## AlF3 (aluminum fluoride) in Cmcm, No. 63
PET-MAD-S 1.6 (machine-learned potential) results
formation energy from the elements: -3.87 eV atom⁻¹
measured: AlF3 (hexagonal, R-3c): formation enthalpy -1504.1 kJ/mol (298 K)

## Cd2AsPTe6 in Cm, No. 8, +1.5% uniaxial strain along [010]
PBE+D3(BJ) results
longest Te bond length in the first coordination shell: 2.584 angstrom

## Mg2OsH6 (magnesium osmium hydride) in Fm-3m, No. 225
GGA-PBEsol results
calculated minimum direct band gap: 3.237 eV

## ferrite (Fe), +1.5% biaxial strain in the (001) plane
GGA-PBEsol results
calculated energy band gap: 0.00 eV
measured: unstrained Fe (Im-3m): band gap 0 eV (a metal, no gap)